Calculated properties

tetragonal Ga2 Hf1 Pd1 (#123); HISS; density of states within about 0.2 eV of the Fermi level 0.324 states/eV per atom; mean Fermi velocity 8.394 10⁵ m/s
trigonal Al3 Ru2 (#164), on the lattice of Al3Ni2; r2SCAN; density of states within about 0.2 eV of the Fermi level 0.250 states/eV per atom